| Crystal | System | Functional | Remark | ¹¹⁵In C_Q [MHz] |
|---|---|---|---|---|
| amorphous oxide with a metal composition of In:Ga:Zn = 4:1:1 | In atom (bonded to 5 O; 2.96 Å from the defect) at an O vacancy holding two H (charge 0; as two H on metals; the missing O was bonded to 2 In, 1 Ga and 1 Zn; nearest metals Ga at 2.0 Å, In at 2.4 Å, Zn at 2.4 Å, In at 2.5 Å and In at 3.2 Å) | HSE06 on r2SCAN geometries | such values missed their lab check, which had only other elements; a learned potential made the glass | 68 |